First-principles data

crystal & case & theory & remark & result \\
\hline
isolated neutral N–Si atom pair & lowest electronic state obtained, classical binary collision, repulsive part of the potential only, energy in the centre-of-mass frame & scalar-relativistic Hartree-Fock & not checked against measurements; the basis may hold a barely bound electron too tightly & σm at 3000 eV 0.156 Å² \\
isolated neutral Tc–Lu atom pair & lowest electronic state obtained, classical binary collision, repulsive part of the potential only, energy in the centre-of-mass frame & scalar-relativistic MP2 & not checked against measurements; less sure, as one determinant describes the pair poorly; far from CCSD(T), as second order isn't enough & σm at 100 eV 4.51 Å²; σm at 300 eV 3.09 Å²; σm at 1000 eV 1.85 Å²; σm at 3000 eV 1.05 Å² \\
an isolated pair of neutral Cs and W atoms & lowest electronic state found, classical scattering by the repulsive part of the potential, by centre-of-mass energy & scalar-relativistic MP2 & not checked against measurements; less sure, as one determinant describes the pair poorly & σm at 100 eV 5.91 Å²; σm at 300 eV 3.82 Å² \\
isolated neutral Co–Bi atom pair & lowest electronic state obtained, classical binary collision, repulsive part of the potential only, energy in the centre-of-mass frame & scalar-relativistic CCSD(T) & not checked against measurements; less sure, as one determinant describes the pair poorly & σm at 100 eV 4.78 Å²; σm at 300 eV 3.06 Å² \\
an isolated pair of neutral Hf and Bi atoms & lowest electronic state found, classical scattering by the repulsive part of the potential, by centre-of-mass energy & scalar-relativistic LDA & not checked against measurements & σm at 100 eV 5.97 Å²; σm at 300 eV 3.90 Å²; σm at 1000 eV 2.28 Å²; σm at 3000 eV 1.33 Å² \\
isolated neutral N–I atom pair & lowest electronic state obtained, classical binary collision, repulsive part of the potential only, energy in the centre-of-mass frame & scalar-relativistic CCSD(T) & not checked against measurements & σm at 100 eV 3.17 Å²; σm at 300 eV 1.83 Å²; σm at 1000 eV 0.869 Å² \\
an isolated pair of neutral Be and Cs atoms & lowest electronic state found, classical scattering by the repulsive part of the potential, by centre-of-mass energy & scalar-relativistic LDA & not checked against measurements & σm at 100 eV 2.89 Å²; σm at 300 eV 1.48 Å²; σm at 1000 eV 0.641 Å²; σm at 3000 eV 0.260 Å² \\
isolated neutral Al–Ge atom pair & lowest electronic state obtained, classical binary collision, repulsive part of the potential only, energy in the centre-of-mass frame & scalar-relativistic ωB97M-V & not checked against measurements & σm at 100 eV 3.10 Å²; σm at 300 eV 1.80 Å²; σm at 1000 eV 0.905 Å²; σm at 3000 eV 0.416 Å² \\
isolated neutral Te–Ba atom pair & lowest electronic state obtained, classical binary collision, repulsive part of the potential only, energy in the centre-of-mass frame & scalar-relativistic CCSD(T) & not checked against measurements & σm at 100 eV 6.60 Å²; σm at 300 eV 4.03 Å² \\
isolated neutral Cu–Zr atom pair & lowest electronic state obtained, classical binary collision, repulsive part of the potential only, energy in the centre-of-mass frame & scalar-relativistic LDA & not checked against measurements & σm at 100 eV 3.80 Å²; σm at 300 eV 2.41 Å²; σm at 1000 eV 1.37 Å²; σm at 3000 eV 0.732 Å² \\
isolated neutral Na–Tl atom pair & lowest electronic state obtained, classical binary collision, repulsive part of the potential only, energy in the centre-of-mass frame & scalar-relativistic LDA & not checked against measurements & σm at 100 eV 3.90 Å²; σm at 300 eV 2.35 Å²; σm at 1000 eV 1.20 Å²; σm at 3000 eV 0.597 Å² \\
an isolated pair of neutral I and Os atoms & lowest electronic state found, classical scattering by the repulsive part of the potential, by centre-of-mass energy & scalar-relativistic Hartree-Fock & not checked against measurements & σm at 100 eV 5.92 Å²; σm at 300 eV 3.85 Å²; σm at 1000 eV 2.20 Å²; σm at 3000 eV 1.23 Å² \\